Calculated properties

La2NiTiO6 (R-3), (11-20) surface, 8.3 Å film by r2SCAN meta-GGA (remark: not the ground state) -> electron affinity (EA) 3.48 eV
Ag₃AuSe₂(101̄0) (R32), 6.3-Å-thick slab by HSE06 hybrid DFT -> electron affinity (EA) 4.19 eV
K₂SiH₆(112̄0) (P3̄m1), 10.6-Å-thick slab by PBEsol+D3(BJ) -> electron affinity (EA) 2.34 eV
Sb₂Se₂S, atomically thin sheet by r2SCAN+D4 (remark: doubtful) -> electron affinity (EA) 4.36 eV
YNbN₂O(010) (Pmc2₁), 6.2-Å-thick slab by DFT (PBEsol) -> electron affinity (EA) 4.02 eV
MnCr2O8, sheet by HSE06 hybrid DFT -> electron affinity (EA) 6.92 eV
ordered In₀.₅Al₀.₅S(100) (C2), 5.0-Å-thick slab by HSEsol -> electron affinity (EA) 2.71 eV
LiCaAs(001) (P4/nmm), 13.7-Å-thick slab by r2SCAN meta-GGA -> electron affinity (EA) 1.35 eV
clinopyroxene CaZnGe₂O₆(001) (C2/c), 5.2-Å-thick slab by EV93 -> electron affinity (EA) 3.34 eV
GeI2 (P63mc), sheet, 1 layer by r2SCAN+rVV10 -> electron affinity (EA) 3.60 eV
SrInN(100) (P4/nmm), 3.8-Å-thick slab by r2SCAN meta-GGA -> electron affinity (EA) 1.91 eV
RbTlZn₂Sb₂(112̄0) (P3̄m1), 9.0-Å-thick slab by MS-B86bl -> electron affinity (EA) 2.85 eV
ordered In₀.₇₅Ga₀.₂₅P(100) (I4̄2m), 5.8-Å-thick slab by r2SCAN+D3(BJ)-ATM -> electron affinity (EA) 4.23 eV
ordered Mg₀.₅Zn₀.₅Se(010) (Pmc2₁), 14.2-Å-thick slab by DFT (PBEsol) -> electron affinity (EA) 3.88 eV
AlBAs₂(112̄0) (R3m), 7.3-Å-thick slab by r2SCAN meta-GGA -> electron affinity (EA) 4.34 eV
Rb₂NaIrBr₆(101̄0) (P3̄m1), 12.7-Å-thick slab by DFT (PBEsol) -> electron affinity (EA) 3.03 eV
TiS₂I₂ (P1̄), atomically thin sheet, 1-layer slab by r2SCAN+D3(BJ) -> electron affinity (EA) 5.05 eV
Pb₂SnS₂Te(101̄0) (P3̄m1), 3.7-Å-thick slab by SCAN+rVV10 (remark: doubtful: the cell's symmetry or starting geometry may have kept it from a lower structure) -> electron affinity (EA) 3.85 eV
GaB₂P₂Sb(112̄0) (P3m1), 9.0-Å-thick slab by DFT (PBEsol) -> electron affinity (EA) 4.62 eV
GdNiO3 (Pnma), (100) surface, 5.5 Å film by r2SCAN meta-GGA -> electron affinity (EA) 5.63 eV
Na₃H₂I, (100) surface slab, film thickness ~9 Å, plane indexed on the ordered lattice by r2SCAN meta-GGA -> electron affinity (EA) 0.86 eV
In₂Ga₄Te₃Se₃ (Cm), atomically thin sheet, 1-layer slab by rev-vdW-DF2 (remark: doubtful) -> electron affinity (EA) 4.27 eV
USbAsO6 (Cm), sheet, 1 layer by HLE16 (remark: doubtful) -> electron affinity (EA) 6.57 eV
Na2TiO3, (001) film, about 8 Å thick by DFT (PBEsol) -> electron affinity (EA) 1.53 eV